First-principles data

We ran a mean-field microkinetic model on optB88-vdW//rev-vdW-DF2 (worse than guessing on published processes) on thermal Ir ALD on Ir(111) using Ir(EtCp)(CO)2 followed by O2 and then NH3 (doses: 10 Pa for 2 s then 100 Pa for 10 s then 100 Pa for 10 s, with 5 s purges) (remark: this model missed its lab check; the precursor already loosens a ligand as it lands; the model has no sink for the precursor's carbon, so any that stays limits growth; unlimited, CVD-like growth from an endless supply of gas, with solid C favoured) and found that its net number of Ir atoms deposited per unit area per cycle at 200 °C is 1.6 atoms/nm² and its net number of Ir atoms deposited per unit area per cycle at 300 °C is 200 atoms/nm².

When thermal ALD of IrSi on Si-terminated IrSi(011) (b < a < c setting) using IrF6 followed by Si3H8 (doses: 10 Pa for 2 s then 100 Pa for 10 s, with 5 s purges) is calculated with a mean-field microkinetic model on rev-vdW-DF2 (worse than guessing on published processes) (remark: this model missed its lab check; some by-products' volatility is assumed; whether it grows is reversed if a metal atom can join or leave the film with one halogen; saturation is unsure, as dense layers rebuild the surface; by-products leave only because the model's crowding weakens their binding; self-limited growth, off the film's composition; the amount may depend on the film's assumed reach), the net number of Ir atoms deposited per unit area per cycle at 100 °C is 3.8 atoms/nm², the net number of Si atoms deposited per unit area per cycle at 100 °C is 6.3 atoms/nm², the net number of Ir atoms deposited per unit area per cycle at 200 °C is 5.2 atoms/nm², the net number of Si atoms deposited per unit area per cycle at 200 °C is 8.6 atoms/nm², the net number of Ir atoms deposited per unit area per cycle at 300 °C is 15 atoms/nm² and the net number of Si atoms deposited per unit area per cycle at 300 °C is 26 atoms/nm².